Relaxed structures from a DFT study of Sn substituting for Ir at the Σ3 (112)[1-10] symmetric tilt grain boundary in CsCl-type IrAl

They can include metastable forms and reference structures, such as a clean host or a free molecule. Learned potentials proposed many of the starting structures, and made any amorphous part.

A slab (Al80Ir79Sn), relaxed in r2SCAN with the first 24 atoms held:
160
Lattice="8.4672 5.1851 0 -8.4672 5.1851 0 0 0 36.31" pbc="T T F"
Al -0.002 0.932 17.431
Ir -4.236 3.514 17.407
Ir -0.002 3.514 17.407
Ir 4.231 3.514 17.407
Al -4.236 6.117 17.431
Al -0.002 6.117 17.431
Al 4.231 6.117 17.431
Ir -0.002 8.699 17.407
Ir -2.119 1.817 18.763
Ir 2.114 1.817 18.763
Al -6.353 4.407 18.77
Al -2.119 4.407 18.77
Al 2.114 4.407 18.77
Al 6.348 4.407 18.77
Ir -2.119 7.002 18.763
Ir 2.114 7.002 18.763
Al -0.002 0.924 20.101
Ir -4.236 3.503 20.126
Ir -0.002 3.503 20.126
Ir 4.231 3.503 20.126
Al -4.236 6.109 20.101
Al -0.002 6.109 20.101
Al 4.231 6.109 20.101
Ir -0.002 8.688 20.126
Al -6.351 5.968 6.5
Al -2.117 5.968 6.5
Al 2.117 5.968 6.5
Al 6.35 5.968 6.5
Ir -2.119 3.372 6.652
Ir 2.115 3.372 6.652
Ir -2.119 8.557 6.652
Ir 2.115 8.557 6.652
Al -4.237 4.301 7.506
Al -0.003 4.301 7.506
Al 4.23 4.301 7.506
Al -0.003 9.486 7.506
Ir -0.001 1.659 7.676
Ir -4.234 6.845 7.676
Ir -0.001 6.845 7.676
Ir 4.233 6.845 7.676
Al -2.12 2.577 8.923
Al 2.113 2.577 8.923
Al -2.12 7.762 8.923
Al 2.113 7.762 8.923
Ir -6.355 5.173 8.964
Ir -2.121 5.173 8.964
Ir 2.112 5.173 8.963
Ir 6.346 5.173 8.964
Al -0.004 0.878 10.071
Al -4.238 6.063 10.071
Al -0.004 6.063 10.071
Al 4.229 6.063 10.071
Ir -4.238 3.476 10.155
Ir -0.005 3.476 10.155
Ir 4.229 3.476 10.155
Ir -0.005 8.661 10.155
Al -6.354 4.334 11.35
Al -2.121 4.334 11.35
Al 2.113 4.334 11.349
Al 6.347 4.334 11.349
Ir -2.122 1.739 11.372
Ir 2.112 1.739 11.372
Ir -2.122 6.924 11.372
Ir 2.112 6.924 11.372
Ir -0.005 0.032 12.587
Al -4.237 2.621 12.554
Al -0.004 2.621 12.553
Al 4.23 2.621 12.553
Ir -4.238 5.217 12.587
Ir -0.005 5.217 12.587
Ir 4.229 5.217 12.587
Al -0.004 7.806 12.553
Ir -2.121 3.488 13.798
Ir 2.113 3.488 13.798
Al -6.354 6.078 13.803
Al -2.121 6.078 13.803
Al 2.113 6.078 13.802
Al 6.346 6.078 13.803
Ir -2.121 8.673 13.798
Ir 2.113 8.673 13.798
Ir -0.004 1.771 14.999
Al -4.237 4.363 15.018
Al -0.004 4.364 15.018
Al 4.23 4.364 15.018
Ir -4.237 6.957 14.999
Ir -0.003 6.956 14.999
Ir 4.23 6.955 14.999
Al -0.003 9.549 15.018
Ir -6.353 5.232 16.248
Ir -2.12 5.231 16.249
Ir 2.114 5.231 16.248
Ir 6.348 5.231 16.249
Al -2.12 2.633 16.272
Al 2.114 2.633 16.272
Al -2.119 7.818 16.272
Al 2.115 7.818 16.272
Al -2.12 2.626 21.269
Al 2.114 2.625 21.269
Ir -6.353 5.226 21.281
Ir -2.12 5.227 21.278
Ir 2.113 5.226 21.279
Ir 6.349 5.226 21.279
Al -2.119 7.81 21.269
Al 2.115 7.811 21.27
Ir -0.004 1.751 22.535
Al -4.237 4.349 22.518
Al -0.004 4.347 22.514
Al 4.23 4.35 22.509
Ir -4.237 6.937 22.537
Ir -0.004 6.936 22.535
Ir 4.23 6.944 22.525
Al -0.002 9.532 22.514
Ir -2.122 3.483 23.726
Ir 2.111 3.482 23.727
Al -6.353 6.064 23.747
Al -2.121 6.064 23.746
Al 2.112 6.067 23.748
Al 6.348 6.068 23.748
Ir -2.12 8.667 23.727
Ir 2.114 8.666 23.728
Ir -0.01 5.182 24.95
Ir 4.23 5.191 24.927
Ir 0.001 10.367 24.949
Al -4.237 2.596 24.966
Al -0.004 2.593 24.967
Al 4.229 2.602 24.967
Ir -4.238 5.186 24.958
Al -0.003 7.777 24.967
Ir -2.122 1.734 26.165
Ir 2.115 1.732 26.161
Al -6.34 4.327 26.247
Al -2.134 4.327 26.245
Al 2.117 4.323 26.234
Al 6.344 4.323 26.233
Ir -2.125 6.918 26.16
Ir 2.114 6.919 26.164
Al -0.005 0.821 27.391
Ir -4.237 3.421 27.363
Ir -0.03 3.434 27.351
Ir 4.23 3.373 27.376
Al -0.002 6.007 27.39
Al 4.229 5.998 27.37
Ir 0.021 8.619 27.351
Al -4.237 6.019 27.473
Ir 2.123 5.042 28.644
Ir 6.336 5.04 28.642
Al 2.092 2.526 28.709
Ir -6.289 5.121 28.668
Ir -2.184 5.121 28.668
Al -2.1 7.712 28.709
Al -2.12 2.512 28.805
Al 2.113 7.696 28.805
Ir 0.002 1.621 29.651
Ir 4.231 6.73 29.658
Ir -0.01 6.805 29.652
Al -4.238 3.987 29.846
Al -0.006 4.211 29.816
Al 4.231 4.222 29.818
Al -0.002 9.398 29.814
Sn -4.23 6.532 30.536
